Calculated properties

At the r²SCAN+rVV10 level, the band of the O-H stretch of weakly hydrogen-bonded OH bonded to Si (2 modes per cell) at the reacting site before the step O-H* + SiMe3Cl → O-SiMe2Cl* + CH4 on α-cristobalite SiO2(101) with 4.9 single silanols per nm² (1.6 nm² cell) shows a ⟨d⟩ of the stretching bonds of 0.968 angstrom, a bond-projected interatomic force constant in Cartesian coordinates of 47.1 eV/Å² and a d(H···O) of 2.30 angstrom.